Calculated properties

Crystal; Method; Depth of the first electron [eV]; Optical depth of the first electron [eV]; Correlation energy U [eV]
threefold vacancy beside Sn and Sc in polar HfO2 at Δμ(O) = −2 eV; HSE06 hybrid DFT; 3.12; 4.61; -0.279